DFT results

We ran r²SCAN+rVV10 on wz-AlN with a cation-site Lu concentration of 8.33% (stress-free, one quasi-random Al44Lu4N48 cell, single domain) and found that its clamped-ion contribution to the piezoelectric constant e33 is -0.45 C/m2, its ion-relaxation contribution to e33 is 2.16 C/m2 and its clamped-ion elastic constant C33 is 442 GPa.

When an O atom (bonded to 2 In and 1 Ga at 1.86 to 2.23 Å) in amorphous mixed oxide of indium, gallium and zinc in the atomic proportions 2:2:1 (defect-free, quenched sample 4) is calculated with r2SCAN meta-GGA (remark: such values missed their lab check; a learned potential made the glass), the ¹⁷O quadrupolar coupling constant C_Q is 5.67 MHz and the asymmetry parameter η of the electric field gradient tensor is 0.58.

We ran rev-vdW-DF2 on Ir in place of one Si atom 1.5 Å below the Si-terminated CoSi2(111) surface (remark: this method missed its lab check on pure metals; the thin clean slab is slightly more stable with its upper planes slid) and found that its Ir_Si defect formation energy with chemical potentials from solid Ir and solid Si is 0.65 eV and its segregation energy relative to the equivalent site 6.1 Å below the surface (negative if this site is favored) is 0.29 eV.

When an isolated pair of neutral O and Mn atoms (lowest electronic state found, relative to the separate atoms) is calculated with scalar-relativistic PBE0 (remark: not checked against measurements), the pair potential V(r) at r = 0.125 Å is 9824.5 eV, the pair potential V(r) at r = 0.15 Å is 7140.1 eV, the pair potential V(r) at r = 0.2 Å is 4076.0 eV, the pair potential V(r) at r = 0.25 Å is 2517.9 eV, the pair potential V(r) at r = 0.3 Å is 1664.3 eV and the pair potential V(r) at r = 0.35 Å is 1160.3 eV.

We ran r²SCAN+rVV10 on the ligand transfer F* + GaCl3 → Cl* + GaFCl2, which hands Cl to the added Al atom (originally bonded to 5 F) on defective α-AlF₃(011̄2) surface with one AlF₃ added as an ad-unit (1.92 nm² cell) (remark: this method missed its lab check on barriers; a higher saddle may lie on the way; a lower path may exist; the barrier may be largely the molecule's release from another site) and found that its activation energy from the adsorbed state is 2.07 eV, its transition-state energy vs. reactants at infinite separation is 0.05 eV, its E_TS − E_products(ads) is 1.05 eV and its highest overall barrier between any state and a later state, with the desorption step counted is 2.69 eV.

When interstitial C in baddeleyite-type HfO₂ (net spin 1 μB at charge -3 and 0 μB at charge -4, in a metastable form at charge -4) is calculated with r2SCAN meta-GGA (remark: one charge is never the lowest (negative U); the same atoms are lower as another defect; this method missed its lab check), the (4−/3−) charge transition level above the VBM is 3.73 eV and the (4−/3−) charge transition level below the CBM is 0.85 eV.

When an O atom (bonded to 3 In at 2.10 to 2.22 Å) in amorphous In-Ga-Zn oxide (In:Ga:Zn = 3:1:2) (defect-free, quenched sample 5) is calculated with r2SCAN meta-GGA (remark: such values missed their lab check; a learned potential made the glass), the ¹⁷O quadrupolar coupling constant C_Q is 5.65 MHz and the asymmetry parameter η of the electric field gradient tensor is 0.50.

We ran DFT-LDA on vacancy-compensated Sb-doped HfO₂ in the antipolar Pbca structure, 18.8% Sb on cation sites, 4.69% V_O on O sites (stress-free, one quasi-random Hf26Sb6O61 cell) (remark: not checked against measurements; a more distorted form of the stress-free antipolar phase is lower) and found that its ΔE vs. Pca2_1 is 7.6 meV per formula unit.

When electron-impact ion-pair formation from gas-phase RhHCl giving RhCl⁺ and H⁻ is calculated with CCSD(T)//ωB97X-D3(BJ) (remark: not checked against measurements), the thermodynamic threshold energy at 0 K is 10.83 eV.

When V5P3 in P63/mcm is calculated with r²SCAN+rVV10//rev-vdW-DF2 (remark: not checked against measurements), the free energy of formation from the elements (solid V + black phosphorus) at 200 °C, harmonic approximation is -0.842 eV per atom, the free energy of formation from the elements (solid V + black phosphorus) at 300 °C, harmonic approximation is -0.836 eV per atom and the free energy of formation from the elements (solid V + black phosphorus) at 400 °C, harmonic approximation is -0.829 eV per atom.

When a freestanding (001)-oriented tetragonal Hf₀.₅Zr₀.₅O₂ (P42/nmc) thin film with a thickness of 6 cation layers (indexed on a 3.6 × 3.6 × 5.2 Å cell, Hf and Zr in alternate planes, 2×1 cell, bare) is calculated with r²SCAN+rVV10 (remark: not checked against measurements; it may have no barrier to the lower form; only metastable), the effective CN in cation plane 1, numbered from the surface inward and averaged over both faces is 4.7, the effective CN in cation plane 2, numbered from the surface inward and averaged over both faces is 5.8 and the effective CN in cation plane 3, numbered from the surface inward and averaged over both faces is 6.3.

When (2,4-dimethylpentadienyl)(ethylcyclopentadienyl)ruthenium adsorbed on clean TiN (100) facet (1.16 nm² cell, gas at 10 Pa) is calculated with transition-state theory on r²SCAN+rVV10 (remark: not checked against measurements), the log10 of the equilibrium fractional coverage by the intact molecule at 250 °C, ignoring reactions is -3.2.

We ran PBEsol Born charges on the cell's unreacted Ge-H bonds (2, held in place) around the step Si-H* + Hf(NMe2)4 → Si-Hf(NMe2)3* + HNMe2 on (2×1)-reconstructed Si₀.₅Ge₀.₅(100) surface with each dimer atom capped by a single H (1.2 nm² cell) (remark: not checked against measurements; one random arrangement of the alloy; the product may have lower forms; rough, from few k-points) and found that its sum of the infrared intensities of their stretching vibrations after the step, for light polarized along the surface normal is 34 km/mol.

When a Si-on-Sn substitution in alpha-SnO in P4/nmm, tetragonal (with the pure elements as reservoirs) is calculated with HSE06 hybrid DFT (remark: an unsure finite-size correction; not checked against measurements), the ΔH_f (E_F = E_VBM + E_g/2) is -0.16 eV, the preferred defect charge q with the electron chemical potential at mid-gap is 2 e, the defect formation energy at the valence band maximum (q = +2) is -0.51 eV, the defect formation energy at the valence band maximum (q = +1) is -0.32 eV and the defect formation energy at the valence band maximum (q = 0) is -0.08 eV.

When the reaction Ta(N(CH3)2)2* → Ta(CH3NCH2)(N(CH3)2)* + H* on Al-terminated Al3Ta(110) is calculated with harmonic transition-state theory on RPBE//rev-vdW-DF2 (remark: the barrier may be too low, as DFT didn't follow the whole path), the decadic logarithm of the forward rate coefficient in s⁻¹ at 200 °C is 9.7, the decadic logarithm of the forward rate coefficient in s⁻¹ at 300 °C is 10.2, the decadic logarithm of the forward rate coefficient in s⁻¹ at 400 °C is 10.5 and the log₁₀(k_−1/s⁻¹), reverse step, per site with θ = 1 for each reacting adsorbate, T = 300 °C is 9.6.

When Ni_Al substitution at the Σ3 (111)[11̄0] STGB in CsCl-type NiAl (3.52 solute atoms per nm²) is calculated with LAK + Landauer transport (remark: the same calculation in r2SCAN missed its lab check on pure metals' clean boundaries; may not be converged), the solute contribution to the specific grain boundary resistance is 0.401 fΩ m², the area-specific resistance is 1.12 fΩ m², the electron reflection coefficient R (mean) is 54.7 % and the conductance per area from the Landauer formula is 0.4887 ×10¹⁵ S/m².

When an In atom (bonded to 5 O; 2.67 Å from the defect) at interstitial H (charge -1; as a hydroxyl; nearest metals In at 2.7 Å, In at 2.7 Å, Ga at 2.9 Å, In at 3.0 Å and In at 3.0 Å) in a-InGaO (In:Ga = 1:1) is calculated with HSE06 on r²SCAN geometries (remark: such values missed their lab check, which had only other elements; a learned potential made the glass; metals trap two of the electrons, and in HSE06 such forms are almost never as stable as charge +1), the ¹¹⁵In NMR quadrupolar coupling parameter C_Q is -202 MHz.

When a freestanding NW (wire axis ∥ [100], D = 0.58 nm) of intermetallic RuAl in Pm3̄m, cubic (6 atoms per repeat, as Al3Ru3) is calculated with r2SCAN meta-GGA, the fraction of bulk bonds broken in the ideal cut (bond cutoff 3.1 Å) is 43 % and the ratio of undercoordinated to total atoms N_uc/N_tot for the ideal bulk truncation is 100 %.

When the gas-phase dissociation MoCl5(NHtBu) → MoCl4(NHtBu) + Cl is calculated with ωB97M-V//ωB97X-D3(BJ) (remark: not checked against measurements; the neutral has a lower form), the 0 K bond dissociation energy is 0.96 eV.

We ran r2SCAN meta-GGA on a Si-on-Al substitution paired with a Ge-on-Al substitution in w-AlN (charge 0, Cs symmetry) and found that its interatomic distance d_Si–N from the defect Si, averaged over 2 adjacent N atoms is 1.738 Å and its net μ_spin is 0 μ_B.

When the gas-phase dissociative electron attachment e⁻ + IrMeF → IrMe + F⁻ is calculated with CCSD(T)//ωB97X-D3(BJ) (remark: not checked against measurements; a ground state's spin is unsure), the thermodynamic threshold energy at 0 K is 0.72 eV.

When the aqueous cleavage of the Si-F bond of Si(OSiH3)(OH)2-F (a cluster model of fluorinated SiO2) by acid hydrolysis with H3O⁺ (3 further explicit waters, etchant at 1 mol/L, associative path) is calculated with PBE0-D3(BJ)/SMD//B3LYP-D4 (remark: this method missed its lab check; probably too high, as the hydronium must stay beside the bond), the Gibbs free energy barrier at 25 °C (largest rise from the reactants or any preceding minimum) is 100.9 kJ mol⁻¹ and the log10 of the pseudo-first-order Eyring rate constant per bond in s⁻¹ at 25 °C and 1 mol/L etchant is -4.9.

When one Rh atom on suspended single-layer 1H-MoS₂ with two vertically aligned S vacancies, one per face is calculated with rev-vdW-DF2 on r²SCAN+rVV10 geometries (remark: the same calculation in r2SCAN+rVV10 missed its lab check), the binding energy at the global-minimum site with respect to the free atom, positive if bound is 4.88 eV, the saddle-point energy for permeation relative to the free atom is -2.20 eV, the lowest-energy-site energy with respect to an adatom on the pristine monolayer is -1.60 eV and the transition-state energy for passing through the sheet, relative to an adatom on the pristine sheet is 1.08 eV.

We ran r²SCAN+rVV10 on MeSH adsorbed on Si(100)-(2×1), with one H on each dimer atom (coverage 0.85 per nm², intact) and found that its shortest nonbonded distance from S of the adsorbed species to H of the substrate surface is 2.90 Å, its largest C-H bond length change, adsorbed minus free molecule is 0.002 Å, its largest S-H bond length change, adsorbed minus free molecule is -0.001 Å and its largest S-C bond length change, adsorbed minus free molecule is 0.000 Å.